We ran r2SCAN+rVV10 on initially bare anatase TiO2(101), after replacing 0.9 O per nm² by S (1.16 nm² surface cell) (remark: from a provisional projection) and found that its back-bond strength as mean ICOHP before modification, Ti–O bonds that stay intact at surface Ti bonding to 1 added S is -4.08 eV and its avg. ICOHP (Ti–O back bonds, intact), after modification, surface Ti bound to 1 added S is -4.20 eV.
We ran RPBE ΔSCF on r2SCAN+rVV10 geometries on a C atom (in C8H24N4Ta; bonded to 3 H and N; one of 8 alike) of reacted Ta(NMe2)5 (split into C8H24N4Ta (on Co and Si) and C2H6N (on Si)) on CoSi₂(111) without adsorbates, its outer trilayer consisting of one Co plane between two Si planes (coverage = 0.91/nm2) (remark: its lab check passed, but had no case like this; other products may be lower) and found that its C 1s core-level binding energy (CLBE, Fermi-level reference, aligned to one measured peak) is 285.34 eV.
We ran transition-state theory on HSE06-D3(BJ)//r2SCAN+rVV10 on (tert-butylimido)tris(dimethylamido)tantalum adsorbed on amorphous Si₃N₄, surface groups: 4.3 NH₂/nm² + 4.3 NH/nm² (10 Pa gas pressure, 1.16 nm² cell) (remark: not checked against measurements; crowded by its periodic images; one patch of a glass that a learned potential made; the slab has a lower form) and found that its log₁₀ of the equilibrium fractional surface coverage of the undissociated molecule at 250 °C, reactions excluded is -3.8.
We ran PBEsol on r2SCAN geometries on a single interstitial Ru atom in a-Ta₃N₅ (q = +4, midgap Fermi level, mean over the most stable site in each supercell) (remark: not checked against measurements; a learned potential made the glass; the glass settled further in some cells) and found that its solution energy relative to bulk Ru is 0.14 eV and its solution energy relative to an isolated Ru atom is -7.62 eV.
We ran RPBE//rev-vdW-DF2 on the decomposition of SiFN(CH₃)₂* into N(CH₃)₂* + SiF* on the Si-terminated (021) facet of TiSi₂ in the C49 structure (cell axes a < c < b) (remark: not checked against measurements) and found that its ΔE_rxn (species adsorbed separately) is -0.26 eV.
We ran HSE06 ΔSCF on r2SCAN geometries on V_O in α-quartz silicon dioxide (P3₂21) (charge 0, atom: O with 2 Si at 1.61 Å, 3.5 Å from the defect) (remark: such values missed their lab check) and found that its O 1s core-electron binding energy shift (ΔCEBE) relative to the pristine lattice is -0.09 eV.
We ran r2SCAN+rVV10 on a superlattice of alternating rutile TiO₂ and SnO₂ layers in the (001) orientation (1 and 3 cation planes in turn, stress-free, space group Cmmm) (remark: not checked against measurements) and found that its O weight at the valence band maximum (VBM) is 1, its Ti weight at the conduction band minimum (CBM) is 0.80, its Sn weight at the conduction band minimum (CBM) is 0.15 and its O weight at the conduction band minimum (CBM) is 0.05.
We ran ωB97M-V//ωB97X-D3(BJ) on the gas-phase dissociative electron attachment e⁻ + iPrOH → CH3CH(CH2)OH + H⁻ (parent molecule: isopropanol) (remark: not checked against measurements) and found that its thermochemical onset at 0 K is 3.57 eV.
When the breakup of the free SiCl₂(OH)⁻ ion into separated SiCl₂ and OH⁻ fragments is calculated with ωB97M-V//ωB97X-D3(BJ) (remark: not checked against measurements), the D(0 K) is 4.37 eV.
When Hf(OiPr)4 adsorbed on TiN(111), with a full layer of O in the places of the next N (adsorbed without dissociation, 0.68/nm²) is calculated with r2SCAN+rVV10 (remark: an idealized termination; at best metastable, as a reacted form is lower in r2SCAN+rVV10; a bond of the surface opens), the deformation energy of the substrate is 1.47 eV, the distortion energy of the adsorbate, E_dist,ads is 0.81 eV, the interaction energy of the deformed adsorbate and surface is -4.33 eV and the nonlocal correlation contribution to the adsorption energy (dispersion) is -0.91 eV.
We ran PBE0-D3(BJ)//ωB97X-D3(BJ) on the gas-phase dissociative electron attachment e⁻ + InHMe2 → InHMe⁻ + CH3 (remark: not checked against measurements) and found that its thermochemical onset at 0 K is 1.42 eV.
When the elementary step CH₂C* → CH₂* + C* on the Ni termination of δ-Ni₂Si(100) in the b < a < c cell setting is calculated with optB88-vdW//rev-vdW-DF2 (remark: the same calculation in rev-vdW-DF2 missed its lab check), the forward activation barrier from the adsorbed reactant is 1.67 eV.